Simulation summary

- interstitial O near the interface of SiO2 on 4H-SiC(1-100), 0.1 Å into the amorphous SiO2 from interface 2, bonded to 1 C + 2 Si at charge +2, bonded to 2 Si at charge -2: hybrid DFT (HSE06) (remark: one site in one model; a metastable level; its rebonding leaves an atom further out short of a bond; its depth differs with its charge; this method missed its lab check; includes rebonding) vertical -1 → -2 trap level referenced to the VBM of 4H-SiC 3.44 eV, lattice relaxation energy following the vertical -1 → -2 transition 1.28 eV, ΔQ between the relaxed geometries of charge states -1 and -2 19.6 amu^½ Å